First-principles data

According to DFT-HSE06, Hf3N (space group No. 167) has an electronic DOS in a window of about ±0.2 eV centered on the Fermi energy of 0.490 states/eV per atom.